Crystal, Space group, System, Method, Remark, Result
4H-SiC, -, "point defect Pt_Si, 4H polytype, charge +1, spin 1/2, on the hexagonal site of Si, about Cs symmetry, nucleus: Si with 4 C at 1.86 to 1.88 Å, 3.15 Å from the atom with the most spin", PBEsol on HSE06 geometries, -, net unpaired spin inside the atomic Voronoi polyhedron 0.016 electrons
Ta, Im-3m, "V migration by the vacancy mechanism, path: the lowest for long-range travel, on Ta's site, paired with a vacancy of Ta", PBEsol, -, diffusion barrier 0.97 eV
BAs, F-43m, "N on As's site at the As core of the 90° Shockley partial, Burgers vector 1/6⟨112⟩, line along ⟨110⟩, glide plane (111), core structure: glide set, with the double-period reconstruction, one defect per 13.5 Å of line", HSE06 on r²SCAN geometries, "the same calculation in r2SCAN missed its lab check in Si; includes the potential of a charged line, which depends on the cell", "E_bind to the dislocation, positive when bound, EF at 46% of Eg from the valence band maximum, q_core = -2 and q_bulk = 0 2.64 eV"
F_ad on the Si-terminated TaSi2(10-12) slab already bearing 2.6 SiCl adsorbates per nm², -, 1.53 nm² of surface per periodic cell, RPBE//rev-vdW-DF2, the same calculation in rev-vdW-DF2 missed its lab check on clean surfaces, "adsorption energy (negative values indicate binding) -4.75 eV; change in adsorbate binding energy from the clean surface (positive = weakened, negative = strengthened) -0.04 eV"
Ge, P63/mmc, "hexagonal-diamond structure, in tension along [0001], other stresses relaxed", r²SCAN, -, E_strain at tensile strain ε = 1% 1.2 meV/atom; E_strain at tensile strain ε = 2.5% 7.4 meV/atom; E_strain at tensile strain ε = 5% 27.9 meV/atom; E_strain at tensile strain ε = 7.5% 59.3 meV/atom; E_strain at tensile strain ε = 10% 99.4 meV/atom; E_strain at tensile strain ε = 12.5% 145.8 meV/atom
"InGaZnO4 (amorphous, surface OH: 6.9 nm⁻²)", -, "band of the bend of OH bonded to In and Zn (the lower in wavenumber of 2 such; one mode per cell) at the reacting site before the step O-H* + AlMe3 → O-AlMe2* + CH4, cell covering 1.2 square nanometres", PBEsol, "such values missed their lab check in r2SCAN+rVV10; one small patch, and a learned potential made the glass; less sure, as it couples to atoms that were held", wave number (harmonic) 680 cm^-1
"fluorinated wurtzite ZnO(10-10), with 11.9 F per nm²", -, "band of the antisymmetric Zn-O stretch of O bonded to four Zn (8 modes per cell), 1.3 nm² cell", PBEsol, not checked against measurements, per-cell infrared absorption intensity for light polarized normal to the surface 70 km/mol
free-standing (-111) slab of monoclinic (P21/c) ZrO2 with 6 cation layers, -, "with 2 H2O taken up on each face, doped with 1 Ge for Zr per 44 Å² cell, dopants in the outermost cation layer", r²SCAN on r²SCAN+rVV10 geometries, not checked against measurements, Ge solution energy with rutile GeO2 as reactant and monoclinic ZrO2 as product 0.451 eV per Ge
a parallel bilayer of GaSe sliding from AbbA BccB to AbbA CaaC stacking, -, "under a vertical pressure of 8 GPa, sites lettered from the bottom, anions in capitals", rev-vdW-DF2, not checked against measurements; sensitive to the choice of valence shells, "γDW (shear, Frenkel-Kontorova) 1.548 eV/nm; tensile domain-wall energy per unit length in the FK model 2.485 eV/nm; Frenkel–Kontorova width of a tensile-type domain wall 2.80 nm"
Br substituting for one Si atom in the top layer of Si/Ti-terminated TiSi(210), -, "setting with a > c > b, off-site relaxation of Br", r²SCAN+rVV10 on rescaled rev-vdW-DF2 geometries, the same calculation in rev-vdW-DF2 missed its lab check on pure metals, "substitution energy ΔE_sub (Br source: HBr gas minus 0.5 H2, Si sink: solid Si) -0.56 eV; E_segr from a like site at 5.0 Å depth to this site (negative if exothermic) -3.83 eV"
β-Si3N4(0001) with 6.0 NH2 and 6.0 NH per nm², -, "band of the Si-N stretch of NH2 bonded to Si (mixed with the motion of the slab's own bonds; 4 modes per cell) at the reacting site before the step N-H* + SiMe3(NMe2) → N-SiMe2(NMe2)* + CH4, 1.5 nm² cell", r²SCAN+rVV10, such values missed their lab check in r2SCAN+rVV10, lower end of the band's harmonic frequency range 833 cm^-1; maximum harmonic wavenumber among the band's modes 844 cm^-1; band position in the harmonic approximation with the electric vector perpendicular to the surface 844 cm^-1; harmonic IR band position for light polarized parallel to the surface 835 cm^-1
Al1 Ni3, Pm-3m, "point defect I_i, another low site, I takes a site of Al and pushes that atom out, I next to 11 Ni, one Al atom moved from its own site to a site of Ni, host Ni displaced off the lattice sites, 0.32 Å from the nearest ideal Al site", r²SCAN, "run without spin, though r2SCAN would give the crystal moments", Bader charge on I 0.07 e; volume of the I atom's Bader basin 16.7 Å3
amorphous gallium-zinc oxide (5:1 Ga:Zn), -, "O atom (neighbours Ga at 1.82 Å (which has 4 O), Ga at 1.84 Å (4 O), Zn at 2.00 Å (3 O)), quenched sample no. 6, free of defects, convolved with a 1 eV broadening function, energies calibrated on the observed peak of ZnO", r²SCAN with a full core hole, such values missed their lab check; a learned potential made the glass, "rising-edge energy at 0.25 Mb in the O K-edge absorption spectrum 532.93 eV; O K-edge absorption centroid position in the 528–548 eV window 538.58 eV; X-ray absorption peak energy Ep (O K edge, 1st of 4 peaks) 534.5 eV; O K-edge XAS peak position (peak 2 of 4) 538.1 eV; E_peak (O K-edge absorption, peak 3 of 4) 542.2 eV; 4th peak energy in O K-XANES (of 4 peaks) 545.3 eV"
bare Ru(0001) surface, -, "band of the C-C stretch of CH bonded to two C and two Ru (mixed with the Ru-C stretch of C bonded to two C and four Ru; bend of CH bonded to two C and two Ru; the lower in wavenumber of 2 such; one mode per cell) at the reacting site after the step RuCp2 → C10H9Ru* + H* (RuCp2 dissociates at a C-H bond of a ring), cell covering 1.0 square nanometres", PBEsol, such values missed their lab check in r2SCAN+rVV10; the product may have lower forms, wave number (harmonic) 908 cm^-1
amorphous indium-zinc oxide (1:1 In:Zn), -, "O atom (bonded to 1 In and 3 Zn; 3.00 Å from the defect) at an O vacancy holding two H (charge +2; as one H on metal and a hydroxyl; the missing O was bonded to 3 In; nearest metals In at 1.9 Å, In at 2.3 Å, In at 2.7 Å, Zn at 3.3 Å and Zn at 3.4 Å)", r²SCAN, such values missed their lab check; a learned potential made the glass; includes a lasting rearrangement of the glass, nuclear quadrupole coupling constant C_Q of ¹⁷O -2.19 MHz; ηQ 0.60
t-Hf0.5Zr0.5O2:K (P42/nmc) with 6.25% K on the cation sublattice and 4.69% charge-compensating V_O on the O sublattice, -, "fully relaxed, single Hf15Zr15K2O61 SQS", r²SCAN+rVV10, "this method missed its lab check; the tetragonal cell is distorted, and is tetragonal only on average", "εr^S (static, mean) 30.3; smallest principal value of εr^S (static) 23.4; intermediate principal static dielectric constant (strain-clamped) 28.1; highest principal static relative permittivity at constant strain 39.5"